Simulation summary

Cs₂AgSrF₆ in #139 by r²SCAN shifted to the HSE06 gap => no(589 nm) 1.59, index of refraction along c at a wavelength of 589 nm 1.64
Y₃Mg₂Pd₃In in #38 by r2SCAN => magnitude of the In quadrupole coupling constant 90.7 MHz, maximum indium nuclear quadrupole resonance (NQR) frequency 14.5 MHz
CuInHfTe₂Se in #63 by r²SCAN+rVV10 => magnitude of the In quadrupole coupling constant 45.8 MHz, maximum indium nuclear quadrupole resonance (NQR) frequency 7.63 MHz, EFG tensor eigenvalue Vzz for Hf -8.01 ×10²¹ V/m², η of the EFG at Hf 0.09, magnitude of the Hf quadrupole coupling constant 653 MHz, maximum hafnium nuclear quadrupole resonance (NQR) frequency 140 MHz
Ba₂AuBi₅ in #107 by r²SCAN+rVV10 => Bader volume averaged over Ba sites 28.2 Å3, Bader volume averaged over Au sites 32.0 Å3, Bader volume averaged over Bi sites 36.7 Å3
Fr₂MnCl₆ in #225 by r²SCAN+U+rVV10 => heat of formation -1.7 eV atom⁻¹
Sc₃P₂Te in #164 by r2SCAN => calculated E_gap 0.0 eV
Sn₂GeSe₃ in #156 by r²SCAN+rVV10 => effective mass of electrons 0.16 mₑ
MnTe2O5 in P42/nbc by r²SCAN+U => electron occupation of the 3d subshell per manganese atom 5.2, Mn 3d-band center vs. VBM (occupied states) -2.53 eV, electron occupation of the 5s subshell per tellurium atom 1.4, Te 5s-band center vs. VBM (occupied states) -9.40 eV, electron occupation of the 5p subshell per tellurium atom 1.9, Te 5p-band center vs. VBM (occupied states) -5.32 eV
Zr₆Sb₂P in #189 by r2SCAN => reflectance at 450 nm 40 %, reflectance at 550 nm 56 %, reflectance at 633 nm 61 %, reflectance at 650 nm 60 %
Zr5Fe2Bi in I4/mcm by r2SCAN => Fermi-level density of states g(EF) in the presence of SOC 0.77 per eV per atom
Co₃RhTe₈ in #12 by r²SCAN+rVV10 => electron occupation of the 5p subshell per tellurium atom 4.1, normalized first moment of the occupied Te 5p projected density of states about EF -3.34 eV
Ce₃Hf₂ZrP₆ in #12 by r2SCAN => heat of formation -1.6 eV atom⁻¹